Calculated properties

Formula; Symmetry; Functional; Result
Mg5Rh6In; Immm; r2SCAN; "average Bader charge of Mg 1.59 e; average Bader charge of Rh -1.41 e; average Bader charge of In 0.50 e"
Ba2CuAu3Sb4; P-4m2; r2SCAN+rVV10; "average Bader charge of Ba 1.33 e; average Bader charge of Cu -0.01 e; average Bader charge of Au -0.78 e; average Bader charge of Sb -0.08 e"